Calculated properties

Compound, Space group, Theory, Maximum atom-resolved spin moment [μ_B]
Cd2CuP2O8, P-1, r2SCAN+D3(BJ)-ATM, 0.704